DFT results

At the DFT-r2SCAN level, Nb₂V₃Fe (P6₃/mmc) shows a plasma frequency of 3.31 eV, a rms Fermi velocity of 2.89 ×10⁵ m/s, a resistivity times mean free path of 14.3 ×10⁻¹⁶ Ω m², a lowest plasma frequency of 3.03 eV, a highest plasma frequency of 3.81 eV and a resistivity times mean free path along best axis of 12.4 ×10⁻¹⁶ Ω m².
According to DFT-r2SCAN, the 237Np Mössbauer resonance in LaNp₂O₆ (P1̄) has a mean isomer shift against NpAl2 of -17 mm/s.